DFT results

AlB2N2P (Cm)
functional: r²SCAN+D3(BJ)
d$_{min}$(P–first shell): 1.806 angstrom
distance from phosphorus to the furthest atom in its first coordination sphere: 2.032 angstrom

In7P4As3 (Cm)
functional: PBEsol
d$_{min}$(P–first shell): 2.540 angstrom
distance from phosphorus to the furthest atom in its first coordination sphere: 2.557 angstrom

In$_3$NPAs (Cm, No. 8)
functional: PBE
d$_{min}$(P–first shell): 2.554 angstrom
distance from phosphorus to the furthest atom in its first coordination sphere: 2.589 angstrom

MgTi$_2$P$_2$O$_{10}$ (P2$_1$/c, No. 14)
functional: PBEsol
d$_{min}$(P–first shell): 1.534 angstrom
distance from phosphorus to the furthest atom in its first coordination sphere: 1.547 angstrom

Pb$_2$P$_2$O$_7$ (lead(II) pyrophosphate) (P2$_1$/c, No. 14)
functional: PBEsol
d$_{min}$(P–first shell): 1.518 angstrom
distance from phosphorus to the furthest atom in its first coordination sphere: 1.595 angstrom